{"formula": "CuRhY2", "sg": "P4/mmm, no. 123", "xc": "r²SCAN", "electric field gradient Vzz at Y [×10²¹ V/m²]": 2.87, "asymmetry parameter η of the Y EFG tensor": 0.78, "electric field gradient Vzz at Rh [×10²¹ V/m²]": -0.72, "asymmetry parameter η of the Rh EFG tensor": 0.00, "electric field gradient Vzz at Cu [×10²¹ V/m²]": -0.47, "asymmetry parameter η of the Cu EFG tensor": 0.00}
{"formula": "Pt6PdFe5", "sg": "Cmmm, no. 65", "xc": "r²SCAN", "electric field gradient Vzz at Pd [×10²¹ V/m²]": 3.22, "asymmetry parameter η of the Pd EFG tensor": 0.90, "unsigned quadrupole coupling constant (QCC) of Pd [MHz]": 51.3, "highest Pd NQR frequency [MHz]": 13.8}
{"formula": "Ti5PtSb3", "sg": "P63/mcm", "xc": "r²SCAN", "electric field gradient Vzz at Sb [×10²¹ V/m²]": 4.98, "asymmetry parameter η of the Sb EFG tensor": 0.44, "unsigned quadrupole coupling constant (QCC) of Sb [MHz]": 65.4, "highest Sb NQR frequency [MHz]": 18.9}
{"formula": "Hf3N2", "sg": "P-3m1, no. 164", "xc": "r²SCAN", "electric field gradient Vzz at N [×10²¹ V/m²]": -0.16, "asymmetry parameter η of the N EFG tensor": 0.00, "unsigned quadrupole coupling constant (QCC) of N [MHz]": 0.080, "highest N NQR frequency [MHz]": 0.060}
{"formula": "Cu2MnSrBaAs2O2", "sg": "I4mm, no. 107", "xc": "r²SCAN", "electric field gradient Vzz at Cu [×10²¹ V/m²]": -1.07, "asymmetry parameter η of the Cu EFG tensor": 0.95, "unsigned quadrupole coupling constant (QCC) of Cu [MHz]": 5.70, "highest Cu NQR frequency [MHz]": 3.25, "electric field gradient Vzz at O [×10²¹ V/m²]": 7.06, "asymmetry parameter η of the O EFG tensor": 0.54}
{"formula": "Nb2MnGa3", "sg": "R-3m", "xc": "r²SCAN", "electric field gradient Vzz at Nb [×10²¹ V/m²]": 1.56, "asymmetry parameter η of the Nb EFG tensor": 0.39, "unsigned quadrupole coupling constant (QCC) of Nb [MHz]": 12.0, "highest Nb NQR frequency [MHz]": 1.98, "electric field gradient Vzz at Mn [×10²¹ V/m²]": 0.94, "asymmetry parameter η of the Mn EFG tensor": 0.20}
{"formula": "RhTaHf2", "sg": "P4/mmm, no. 123", "xc": "r²SCAN", "electric field gradient Vzz at Hf [×10²¹ V/m²]": 1.70, "asymmetry parameter η of the Hf EFG tensor": 0.00, "unsigned quadrupole coupling constant (QCC) of Hf [MHz]": 139, "highest Hf NQR frequency [MHz]": 29.7, "electric field gradient Vzz at Ta [×10²¹ V/m²]": 26.7, "asymmetry parameter η of the Ta EFG tensor": 0.00}
{"formula": "BiGa2Au2", "sg": "I4/mmm, no. 139", "xc": "r²SCAN", "electric field gradient Vzz at Ga [×10²¹ V/m²]": -0.85, "asymmetry parameter η of the Ga EFG tensor": 0.00, "unsigned quadrupole coupling constant (QCC) of Ga [MHz]": 3.52, "highest Ga NQR frequency [MHz]": 1.76, "electric field gradient Vzz at Bi [×10²¹ V/m²]": -23.7, "asymmetry parameter η of the Bi EFG tensor": 0.00}
{"formula": "Rb2TeSe2", "sg": "Imm2, no. 44", "xc": "r²SCAN+rVV10", "electric field gradient Vzz at Se [×10²¹ V/m²]": -27.6, "asymmetry parameter η of the Se EFG tensor": 0.42}
{"formula": "GdSiTe3", "sg": "R-3, no. 148", "xc": "r²SCAN+rVV10", "electric field gradient Vzz at Te [×10²¹ V/m²]": 41.6, "asymmetry parameter η of the Te EFG tensor": 0.08}
{"formula": "Sn2InMg2Sr", "sg": "P-3m1, no. 164", "xc": "r²SCAN", "electric field gradient Vzz at Sr [×10²¹ V/m²]": 0.69, "asymmetry parameter η of the Sr EFG tensor": 0.00, "unsigned quadrupole coupling constant (QCC) of Sr [MHz]": 5.10, "highest Sr NQR frequency [MHz]": 0.850, "electric field gradient Vzz at Mg [×10²¹ V/m²]": 0.32, "asymmetry parameter η of the Mg EFG tensor": 0.00}
{"formula": "Pd2Ir3Y2B4", "sg": "Fmmm, no. 69", "xc": "r²SCAN", "electric field gradient Vzz at Y [×10²¹ V/m²]": 7.23, "asymmetry parameter η of the Y EFG tensor": 0.04, "electric field gradient Vzz at Pd [×10²¹ V/m²]": 4.17, "asymmetry parameter η of the Pd EFG tensor": 0.51, "unsigned quadrupole coupling constant (QCC) of Pd [MHz]": 66.5, "highest Pd NQR frequency [MHz]": 19.1}